| Compound | Space group | System | Functional | Remark | Result |
|---|---|---|---|---|---|
| sapphire (Al2O3) | - | gallium incorporated on the aluminum sublattice next to a vacant oxygen site, charge -1, spin 1/2, about C1 symmetry, nucleus: O with 4 Al at 1.85 to 2.02 Å, 2.96 Å from the atom with the most spin | r2SCAN on HSE06 geometries | in a test radical the isotropic part was over 25% off the all-electron value | ¹⁷O A_iso -45.0 MHz; A_dip(¹⁷O) (A∥ = A_iso + 2A_dip) -5.96 MHz |
| monoclinic HfO2 | - | carbon incorporated on the oxygen sublattice next to niobium incorporated on the hafnium sublattice, charge 0, spin 1/2, on the O site with 4 Hf at a mean 2.20 Å, about C1 symmetry, nucleus: O with 1 Nb at 2.03 Å and 2 Hf at 2.08 to 2.13 Å, 2.73 Å from the atom with the most spin | PBEsol on HSE06 geometries | this charge is never the stable one | ¹⁷O A_iso -5.39 MHz; A_dip(¹⁷O) (A∥ = A_iso + 2A_dip) -3.18 MHz; eQV_zz/h at the ¹⁷O nucleus -1.43 MHz; atomic spin population (Voronoi partitioning) 0.019 electrons |
| monoclinic ZrO2 | P21/c, monoclinic | carbon incorporated on the oxygen sublattice next to germanium incorporated on the zirconium sublattice, charge +1, spin 1/2, on the O site with 4 Zr at a mean 2.21 Å, about C1 symmetry, nucleus: O with 3 Zr at 2.09 to 2.22 Å, 2.83 Å from the atom with the most spin | r2SCAN on HSE06 geometries | this charge is never the stable one; in a test radical the isotropic part was over 25% off the all-electron value | ¹⁷O A_iso -5.83 MHz; A_dip(¹⁷O) (A∥ = A_iso + 2A_dip) -1.54 MHz |